Computed values

* reaction Mo(C6H6)* → Mo(cyclo[CCHCHCHCHCH])* + H* on Mo(321): optB88-vdW//rev-vdW-DF2 (remark: this method puts whole depositions too far uphill) ΔrE for separately adsorbed species -0.38 eV